Simulation summary

[HISS] bixbyite In2O3, substitutional silver impurity at the indium site, 6-fold O-coordinated In site, mean distance 2.19 Å, total magnetic moment 0 μB for q = 0 and 1 μB for q = -1: configuration coordinate displacement ΔQ for the 0/-1 transition = 2.13 amu^½ Å, largest shift in atomic position between the relaxed 0 and -1 charge states = 0.21 Å
[HSE06 hybrid DFT] missing O atom near the interface of an Al2SiO5 film on GaN(0001), depth 2.6 Å in a-Al2SiO5 from interface 1 with the Ga face (0001) of GaN, site with 2 Si neighbours (remark: one site in one model; a metastable level; a nearby site is lower; a lower state of another sort isn't counted; not converged with the cell's size; this method missed its lab check; includes rebonding): configuration coordinate displacement ΔQ for the +1/0 transition = 12.7 amu^½ Å
[HSE06 hybrid DFT] C [Fd-3m], Be on C's site next to O on C's site, net spin 1 μB at charge +1 and 0 μB at charge 0: configuration coordinate displacement ΔQ for the +1/0 transition = 0.46 amu^½ Å, largest shift in atomic position between the relaxed +1 and 0 charge states = 0.09 Å
[HSE06 hybrid DFT] cubic BN, substitutional silicon impurity at the boron site, spin-polarized, total moment 1 μB at charge state 0 and 0 μB at charge state -1 (remark: one charge is never the lowest (negative U)): configuration coordinate displacement ΔQ for the 0/-1 transition = 2.57 amu^½ Å, largest shift in atomic position between the relaxed 0 and -1 charge states = 0.49 Å
[HSE06 hybrid DFT] zircon-type HfSiO4, substitutional antimony impurity at the hafnium site, spin-polarized, total moment 1 μB at charge state 0 and 0 μB at charge state -1 (remark: one charge is never the lowest (negative U)): configuration coordinate displacement ΔQ for the 0/-1 transition = 1.73 amu^½ Å, largest shift in atomic position between the relaxed 0 and -1 charge states = 0.10 Å
[r2SCAN meta-GGA] low quartz (SiO2), complex formed by a substitutional aluminum impurity at the silicon site and a substitutional zirconium impurity at the silicon site, spin-polarized, total moment 1 μB at charge state 0 and 0 μB at charge state -1 (remark: the pair isn't bound at some charges): configuration coordinate displacement ΔQ for the 0/-1 transition = 2.72 amu^½ Å, largest shift in atomic position between the relaxed 0 and -1 charge states = 0.32 Å
[HISS] Al1 N1, substitutional strontium impurity at the aluminum site, spin-polarized, total moment 1 μB at charge state 0 and 0 μB at charge state -1: configuration coordinate displacement ΔQ for the 0/-1 transition = 2.08 amu^½ Å, largest shift in atomic position between the relaxed 0 and -1 charge states = 0.16 Å
[DD-r2SCAN] Ga1 In1 O4 Zn1 [P2/m, No. 10], complex formed by a substitutional tungsten impurity at the indium site and a gallium vacancy, cation-ordered structure, In site coordinated by 6 O, average distance 2.19 Å, total magnetic moment 0 μB for q = 0 and 1 μB for q = -1, metastable configuration for q = 0 (remark: the same atoms are lower as another defect): configuration coordinate displacement ΔQ for the 0/-1 transition = 4.35 amu^½ Å, largest shift in atomic position between the relaxed 0 and -1 charge states = 0.39 Å
[HSE06 hybrid DFT] interstitial-type H defect near the interface of an orthorhombic Hf0.5Zr0.5O2(100) layer on non-crystalline Al2O3, amorphous Al2O3 layer, 5.4 Å away from interface 2, bonded to 1 oxygen when the charge is +1 and to 2 aluminum when it is -1 (remark: one site in one model; its depth differs with its charge; this method missed its lab check; includes rebonding): configuration coordinate displacement ΔQ for the +1/-1 transition = 12.7 amu^½ Å
[HSE06 hybrid DFT] vacant oxygen site near the boundary between the Al2O3 overlayer and gallium-terminated GaAs(001), 4.7 Å into the amorphous Al2O3 from interface 2, the lower cation-terminated (001) face of GaAs against Al2O3, at a site bonded to 4 Al (remark: one site in one model; includes a wider rearrangement of the stack; not converged with the cell's size; a lower structure may be missing; this method missed its lab check; includes rebonding): configuration coordinate displacement ΔQ for the +2/0 transition = 19.0 amu^½ Å
[HSE06 hybrid DFT] interstitial H near the interface of pseudomorphic Ge on Si(001), 0.0 Å into the Si from interface 1, bonded to 1 Ge + 1 Si at charge +1, bonded to 1 Si at charge -1 (remark: one site in one model; one charge is only metastable; this method missed its lab check; includes rebonding): configuration coordinate displacement ΔQ for the 0/-1 transition = 6.8 amu^½ Å
[HSE06 hybrid DFT] extra O atom at an interstitial site near the amorphous Al2O3/amorphous InGa3Zn2O8 interface, interface 1, depth 3.6 Å into a-Al2O3, CN(Al) = 1 and CN(O) = 1 for charge +1, CN(Al) = 4 for charge -2 (remark: one site in one model; this method missed its lab check; includes rebonding): configuration coordinate displacement ΔQ for the 0/-2 transition = 14.3 amu^½ Å
[HISS] 4H-SiC [P63mc], C on Si's site next to Mg on Si's site, on the quasi-cubic site of Si and the quasi-cubic site of Si, net spin 1 μB at charge -1 and 0 μB at charge -2: configuration coordinate displacement ΔQ for the -1/-2 transition = 0.84 amu^½ Å, largest shift in atomic position between the relaxed -1 and -2 charge states = 0.08 Å
[r2SCAN meta-GGA] beta-Si3N4 [P6_3/m, No. 176], complex formed by a substitutional boron impurity at the silicon site and a substitutional carbon impurity at the silicon site, total spin moment of 2 μB in the +1 charge state and 1 μB in the 0 charge state, with a metastable structure in the 0 charge state: configuration coordinate displacement ΔQ for the +1/0 transition = 1.31 amu^½ Å, largest shift in atomic position between the relaxed +1 and 0 charge states = 0.22 Å
[HISS] rhombohedral perovskite LaAlO3, aluminum vacancy, total spin moment of 2 μB in the +1 charge state and 1 μB in the 0 charge state, with a metastable structure in the 0 charge state (remark: the same atoms are lower as another defect): configuration coordinate displacement ΔQ for the +1/0 transition = 4.00 amu^½ Å, largest shift in atomic position between the relaxed +1 and 0 charge states = 0.31 Å
[HSE06 hybrid DFT] O vacancy close to the interface between SiO2 and 4H-SiC(1-100), at a depth of 4.4 Å in amorphous SiO2 from interface 1, 2-fold coordinated by Si (remark: one site in one model; this method missed its lab check; includes rebonding): configuration coordinate displacement ΔQ for the +2/0 transition = 10.8 amu^½ Å
[HISS] Ga1 N1, complex formed by a substitutional boron impurity at the gallium site and a substitutional lithium impurity at the gallium site, total spin moment of 1 μB in the +1 charge state and 0 μB in the 0 charge state, with a metastable structure in the 0 charge state (remark: the same atoms are lower as another defect): configuration coordinate displacement ΔQ for the +1/0 transition = 4.47 amu^½ Å, largest shift in atomic position between the relaxed +1 and 0 charge states = 0.45 Å
[HSE06 hybrid DFT] Si, complex formed by germanium on a lattice site and platinum on a lattice site, spin-polarized, total moment 0 μB at charge state 0 and 1 μB at charge state -1 (remark: the spin is unsure; the pair isn't bound at some charges): configuration coordinate displacement ΔQ for the 0/-1 transition = 3.32 amu^½ Å, largest shift in atomic position between the relaxed 0 and -1 charge states = 0.20 Å
[HISS] As1 Ga1, complex formed by a substitutional silicon impurity at the arsenic site and an arsenic vacancy, total spin moment of 1 μB in the -1 charge state and 0 μB in the -2 charge state, with a metastable structure in the -1 charge state (remark: one charge is never the lowest (negative U); the pair isn't bound at some charges): configuration coordinate displacement ΔQ for the -1/-2 transition = 9.98 amu^½ Å, largest shift in atomic position between the relaxed -1 and -2 charge states = 0.77 Å
[HSE06 hybrid DFT] interstitial H atom near the interface of a Si3N4 layer on Si(111), amorphous Si3N4 layer, 0.6 Å away from interface 1, bonded to 1 nitrogen when the charge is +1 and to 1 silicon when it is -1 (remark: one site in one model; this method missed its lab check; includes rebonding): configuration coordinate displacement ΔQ for the +1/-1 transition = 5.2 amu^½ Å
[HSE06 hybrid DFT] oxygen vacancy near the interface of silicon (111) with SiO2, at a depth of 2.2 Å in amorphous SiO2 from interface 2, 2-fold coordinated by Si (remark: one site in one model; one charge is only metastable; the carrier is trapped on other atoms nearby; its rebonding leaves an atom further out short of a bond; this method missed its lab check; includes rebonding): configuration coordinate displacement ΔQ for the +1/0 transition = 17.6 amu^½ Å
[HISS] α-Al2O3, platinum in an interstitial position, spin-polarized, total moment 0 μB at charge state +4 and 1 μB at charge state +3 (remark: the same atoms are lower as another defect; an unsure charge correction): configuration coordinate displacement ΔQ for the +4/+3 transition = 1.63 amu^½ Å, largest shift in atomic position between the relaxed +4 and +3 charge states = 0.20 Å
[r2SCAN meta-GGA] monoclinic ZrO2 [P21/c], Ta on Zr's site, net spin 0 μB at charge +1 and 1 μB at charge 0: configuration coordinate displacement ΔQ for the +1/0 transition = 1.16 amu^½ Å, largest shift in atomic position between the relaxed +1 and 0 charge states = 0.09 Å
[HSE06 hybrid DFT] Ga1 P1, substitutional rhenium impurity at the gallium site, spin-polarized, total moment 0 μB at charge state 0 and 1 μB at charge state -1: configuration coordinate displacement ΔQ for the 0/-1 transition = 2.13 amu^½ Å, largest shift in atomic position between the relaxed 0 and -1 charge states = 0.13 Å
[r2SCAN meta-GGA] ordered Hf0.5Zr0.5O2 [Pc, No. 7], complex formed by a substitutional fluorine impurity at the oxygen site and hydrogen in an interstitial position, on the O sublattice with 1 Hf and 2 Zr neighbours, average bond length 2.11 Å, total magnetization 0 μB for q = 0 and 1 μB for q = -1 (remark: one charge is never the lowest (negative U)): configuration coordinate displacement ΔQ for the 0/-1 transition = 3.73 amu^½ Å, largest shift in atomic position between the relaxed 0 and -1 charge states = 0.27 Å
[r2SCAN meta-GGA] hexagonal La2O3, substitutional nickel impurity at the lanthanum site, total spin moment of 2 μB in the -1 charge state and 1 μB in the -2 charge state, with a metastable structure in the -2 charge state (remark: it has rearranged away from the named sites): configuration coordinate displacement ΔQ for the -1/-2 transition = 7.99 amu^½ Å, largest shift in atomic position between the relaxed -1 and -2 charge states = 0.91 Å
[HISS] Te1 Zn1, tellurium vacancy, spin-polarized, total moment 1 μB at charge state +1 and 0 μB at charge state 0 (remark: one charge is never the lowest (negative U)): configuration coordinate displacement ΔQ for the +1/0 transition = 13.57 amu^½ Å, largest shift in atomic position between the relaxed +1 and 0 charge states = 1.32 Å
[HISS] cubic BAs [F-43m, No. 216], substitutional manganese impurity at the boron site, spin-polarized, total moment 4 μB at charge state 0 and 5 μB at charge state -1: configuration coordinate displacement ΔQ for the 0/-1 transition = 1.28 amu^½ Å, largest shift in atomic position between the relaxed 0 and -1 charge states = 0.07 Å
[HSE06 hybrid DFT] Mg1 O1, substitutional silver impurity at the magnesium site, spin-polarized, total moment 2 μB at charge state +1 and 1 μB at charge state 0: configuration coordinate displacement ΔQ for the +1/0 transition = 1.31 amu^½ Å, largest shift in atomic position between the relaxed +1 and 0 charge states = 0.16 Å
[HSE06 hybrid DFT] N vacancy near the pseudomorphic Al0.5Ga0.5N/GaN(0001) interface, 6.1 Å into the GaN from interface 2 (N-face (000-1) GaN against Al0.5Ga0.5N), site bonded to 4 Ga (remark: one site in one model; this method missed its lab check): configuration coordinate displacement ΔQ for the +3/+1 transition = 7.6 amu^½ Å
[HSE06 hybrid DFT] near-interface O_i at the Al0.25Ga0.75N(0001)/Al2O3 interface, depth 3.8 Å in a-Al2O3 from interface 1 (Ga-face Al0.25Ga0.75N (0001) against Al2O3), coordinated by 2 Al and 1 O at q = 0, by 3 Al at q = -2 (remark: one site in one model; this method missed its lab check; includes rebonding): configuration coordinate displacement ΔQ for the 0/-2 transition = 10.0 amu^½ Å
[HSE06 hybrid DFT] zircon (ZrSiO4), hydrogen in an interstitial position, total spin moment of 1 μB in the 0 charge state and 0 μB in the -1 charge state, with a metastable structure in the 0 charge state (remark: one charge is never the lowest (negative U)): configuration coordinate displacement ΔQ for the 0/-1 transition = 2.60 amu^½ Å, largest shift in atomic position between the relaxed 0 and -1 charge states = 0.64 Å